Crystal  System  Theory  Remark  ε(-1/-2) − E_VBM, a-InGaZnO4 [eV]
O-site N with added F close to the a-SiO2/a-InGaZnO4 interface  6.5 Å from interface 1 on the amorphous InGaZnO4 side  TASK  one site in one model; a metastable level in HSE06; the glass itself may hold the carrier; its depth differs with its charge; the same calculation in HSE06 missed its lab check  0.73